DFT results

crystal & space group & system & functional & remark & result \\
\hline
tantalum(III) nitride & P$\bar{6}$m2 & Cl hopping between interstitial positions, kick-out configuration with Cl in place of N at the energy minimum, transport along the fastest axis [001], 1 bar Cl$_2$ atmosphere, hypothetical dilute solution with no compound forming & PBEsol + harmonic transition-state theory on rescaled r2SCAN geometries and vibrations & not checked against measurements; the small cell strains the interstitial, raising its energy; the small cell strains the saddle, raising its energy; a lower path may have been missed; reaching this path from the most stable site may cost more & log₁₀[Φ/(atoms m⁻¹ s⁻¹)] at 100 °C -151.2; log₁₀[Φ/(atoms m⁻¹ s⁻¹)] at 400 °C -76.0; log₁₀[Φ/(atoms m⁻¹ s⁻¹)] at 800 °C -41.2 \\
amorphous indium gallium zinc oxide with an atomic ratio of In:Ga:Zn = 2:3:1 & - & O atom (bonded to 2 In and 1 Ga; 3.47 Å from the defect) at an O vacancy holding one H (charge +1; as H on metal; the missing O was bonded to 2 In and 2 Ga; nearest metals Ga at 1.9 Å, Ga at 2.2 Å, In at 2.4 Å, In at 2.4 Å and Zn at 3.5 Å) & LAK on r2SCAN geometries & such values missed their lab check; a learned potential made the glass & ¹⁷O C_Q 5.92 MHz \\